DFT results

formula  space group  theory  formation enthalpy [eV/atom]
ReRbF6  Fm-3m, cubic  SevenNet-0 (machine-learned potential)  -2.37